First-principles data

- Na2LaIO6 (space group R-3): r²SCAN+rVV10 elastic shear modulus 53 GPa, Young's modulus 134 GPa
- tetragonal LuHfAs2 (space group P-4m2): r2SCAN meta-GGA elastic shear modulus 12 GPa, Young's modulus 34 GPa
- orthorhombic TiV2B2 (space group Cmmm): r2SCAN meta-GGA elastic shear modulus 186 GPa, Young's modulus 444 GPa
- La3Se4 (space group I-43d), no spin: r2SCAN meta-GGA elastic shear modulus 23 GPa, Young's modulus 61 GPa